Simulation summary

Q: What does r2SCAN give for TaHfC2 (P-6) (on the lattice of TaNbC2)?
A: The density of states within about 0.4 eV of the Fermi level is 0.481 states/eV per atom.

Task: estimate the PBE+D3(BJ) result for ZnAl2SnO6 (P-3m1, no. 164).
Answer: lattice constant a 3.113 Å, lattice constant c 13.50 Å, density 4.895 g/cm³ and mean distance to the nearest neighbour 1.898 Å

Task: estimate the LDA result for Zr3Ti2Si3 (P63/mcm).
Answer: computed band gap 0.0 eV

Task: estimate the PBE result for Mn2BiCl (P3m1, no. 156) (at 1.5 GPa) (remark: doubtful: the gap is so narrow that the bands may be crossed or inverted).
Answer: computed smallest direct gap 0.176 eV

Q: What does PW91 give for CsAuF2 (R-3m, no. 166) (remark: doubtful)?
A: The hole mass (harmonic mean over directions) is 2.246 m_e.

Q: What does PBE give for GeCTe4 (C2, no. 5) (at 2 GPa)?
A: The density of states within about 0.4 eV of the Fermi level is 0.383 states/eV per atom.

Task: estimate the PBE+D3(BJ) result for Ga4Te2SeS (P3m1, no. 156) (P3m1 order with 0% unlike pairs).
Answer: volume 26 Å³/atom

Q: What does PBEsol give for Ti2AlN MAX phase?
A: The volume is 13 Å³/atom.